Simulation summary

LiGdSe$_{2}$ (space group R$\bar{3}$m, #166), (11$\bar{2}$0) face, film 8.1 angstroms in thickness by PBEsol => total magnetic moment per atom 1.75 μ_B/atom
YCuZn$_{2}$ (space group Fm$\bar{3}$m, #225) by PW91 (remark: doubtful: the cell and its end members may not have kept one structure) => YZn–CuZn mixing energy (Pm$\bar{3}$m endmembers as reference) 12.70 meV atom⁻¹
Cd4SSeTe2 (space group Pm), neutral Te-on-S antisite, 32-atom cell, from the pure elements by PBEsol => E$_{form}$ 0.35 eV
wurtzite InN (space group P6$_{3}$mc, #186), (10$\bar{1}$0) face, film 6.1 angstroms in thickness by PET-OMat-S (machine-learned potential) => surface energy σ 1.11 J/m2